DFT results

Task: estimate the DFT (PBE) result for cadmium magnesium zinc oxide (CdMgZnO3) in Cm.
Answer: mixing enthalpy with respect to Cm CdZn2O3 and Cm CdMg2O3 -3.345 meV per atom